Simulation summary

According to DFT-r2SCAN, ZnSiN2 in R-3m (+1.8% shear strain between [0001] and [11-20]) has a mean distance to the nearest neighbour of 1.979 Å, a shortest distance from Si to its first shell of neighbours of 1.915 Å and a longest distance from Si to its first shell of neighbours of 1.915 Å. At the DFT-PBE level, Li5TaO5 in C2/m, no. 12 (+1.6% uniaxial strain along [100], other dimensions held) shows a mean distance to the nearest neighbour of 1.984 Å, a shortest distance from Ta to its first shell of neighbours of 1.998 Å and a longest distance from Ta to its first shell of neighbours of 2.012 Å. At the DFT (LDA) level, cubic perovskite lanthanum aluminate (+1.6% biaxial strain in the (001) plane, other dimensions held) shows a mean distance to the nearest neighbour of 2.044 Å, a shortest distance from La to its first shell of neighbours of 2.669 Å and a longest distance from La to its first shell of neighbours of 2.690 Å. At the DFT-PBE level, Nb2AsP in Imm2, no. 44 (+1% biaxial strain in the (001) plane, other dimensions held) shows a mean distance to the nearest neighbour of 2.582 Å, a shortest distance from As to its first shell of neighbours of 2.632 Å and a longest distance from As to its first shell of neighbours of 2.645 Å. According to DFT-PBE, Ag11CuSn4 in Pmm2, no. 25 (+2.4% biaxial strain in the (001) plane, other dimensions held) has a mean distance to the nearest neighbour of 2.984 Å, a shortest distance from Sn to its first shell of neighbours of 2.963 Å and a longest distance from Sn to its first shell of neighbours of 3.140 Å. According to DFT-PBE, SnGeO4 in Pmn2_1, no. 31 (+2.25% shear strain between [001] and [100]) has a mean distance to the nearest neighbour of 1.958 Å, a shortest distance from Sn to its first shell of neighbours of 2.038 Å and a longest distance from Sn to its first shell of neighbours of 2.108 Å. At the DFT-PBEsol level, a sheet of VWS2Se2 (on the lattice of NbWS2Se2) shows a mean distance to the nearest neighbour of 2.410 Å, a height between the outermost atoms of 3.087 Å and a mean distance from the V site to its 6 nearest neighbours of 2.428 Å. According to DFT-PBEsol, wurtzite GaN in P63mc (on the lattice of AlN) has a mean distance to the nearest neighbour of 1.894 Å and a mean distance from the Ga site to its 4 nearest neighbours of 1.894 Å. At the DFT-PBEsol level, Ga2AlN2As in P3m1, no. 156 (+3.6% uniaxial strain along [11-20], other dimensions held) shows a mean distance to the nearest neighbour of 2.017 Å, a shortest distance from N to its first shell of neighbours of 1.910 Å and a longest distance from N to its first shell of neighbours of 2.063 Å. At the DFT-PBEsol level, spinel Sc2MnSe4 (-4.5% uniaxial strain along [001], other dimensions held) shows a mean distance to the nearest neighbour of 2.491 Å, a shortest distance from Sc to its first shell of neighbours of 2.644 Å and a longest distance from Sc to its first shell of neighbours of 2.657 Å. According to DFT-PBE, Sr4SbNbS8 in C2/m, no. 12 (on the lattice of Ba4SbNbS8) has a mean distance to the nearest neighbour of 2.685 Å and a mean distance from the Sr site to its 9 nearest neighbours of 3.418 Å. According to DFT-PBEsol, hafnium oxide in I4/m, no. 87 (on the lattice of TiO2) has a mean distance to the nearest neighbour of 1.914 Å and a mean distance from the Hf site to its 4 nearest neighbours of 1.956 Å. At the DFT-PBE level, CdZn5O6 in Cm, no. 8 (+2.4% biaxial strain in the (100) plane, other dimensions held) shows a mean distance to the nearest neighbour of 2.040 Å, a shortest distance from Cd to its first shell of neighbours of 2.199 Å and a longest distance from Cd to its first shell of neighbours of 2.254 Å. At the DFT-r2SCAN level, TiNb2Mo3N6 in P3m1 (+2.25% shear strain between [11-20] and [1-100]) shows a mean distance to the nearest neighbour of 2.170 Å, a shortest distance from Ti to its first shell of neighbours of 2.111 Å and a longest distance from Ti to its first shell of neighbours of 2.147 Å. According to DFT-PBEsol, Pb2GeSSe2 in Immm, no. 71 (on the lattice of Pb2SnSSe2) has a mean distance to the nearest neighbour of 2.905 Å and a mean distance from the Ge site to its 6 nearest neighbours of 2.908 Å. At the DFT-r2SCAN level, Ba2ZrSnO6 in Fm-3m, no. 225 (+2.4% shear strain between [001] and [110]) shows a mean distance to the nearest neighbour of 2.243 Å, a shortest distance from Ba to its first shell of neighbours of 2.918 Å and a longest distance from Ba to its first shell of neighbours of 2.974 Å. At the DFT-PBEsol level, a sheet of SnBiSbSe4 shows a mean distance to the nearest neighbour of 2.870 Å, a height between the outermost atoms of 10.40 Å, a lattice constant a of 4.086 Å and a mean distance from the Se site to its first shell of neighbours of 2.930 Å. At the DFT-r2SCAN level, Rh3PtNi2Al6 in P4mm (-2.25% biaxial strain in the (001) plane, other dimensions held) shows a mean distance to the nearest neighbour of 2.503 Å, a shortest distance from Pt to its first shell of neighbours of 2.617 Å and a longest distance from Pt to its first shell of neighbours of 3.148 Å. At the DFT-PBEsol level, FeVO4 in Cmcm (+1.5% shear strain between [010] and [001]) shows a mean distance to the nearest neighbour of 1.750 Å, a shortest distance from V to its first shell of neighbours of 1.676 Å and a longest distance from V to its first shell of neighbours of 1.771 Å. At the DFT-PBE level, Cd6S5Se in C2/m, no. 12 (on the lattice of Sn6S5Se) shows a mean distance to the nearest neighbour of 2.664 Å and a mean distance from the Cd site to its 6 nearest neighbours of 2.950 Å. According to DFT-PBE, In3Al2P5 in R3m, no. 160 (+2.4% biaxial strain in the (0001) plane, other dimensions held) has a mean distance to the nearest neighbour of 2.488 Å, a shortest distance from In to its first shell of neighbours of 2.576 Å and a longest distance from In to its first shell of neighbours of 2.610 Å. At the DFT-PBEsol level, ZrTaN2 in P-3m1, no. 164 (on the lattice of ZrMoN2) shows a mean distance to the nearest neighbour of 2.205 Å and a mean distance from the Ta site to its 6 nearest neighbours of 2.175 Å. At the PBE+D3(BJ) level, V2WMoS8 in Pmm2, no. 25 (+3% biaxial strain in the (010) plane, other dimensions held) shows a mean distance to the nearest neighbour of 2.378 Å, a shortest distance from Mo to its first shell of neighbours of 2.405 Å and a longest distance from Mo to its first shell of neighbours of 2.409 Å. According to DFT-PBE, a 2D sheet of InSbTe3 (on the lattice of BiSbTe3) has a mean distance to the nearest neighbour of 2.995 Å, a height between the outermost atoms of 7.114 Å and a mean distance from the In site to its 6 nearest neighbours of 3.050 Å.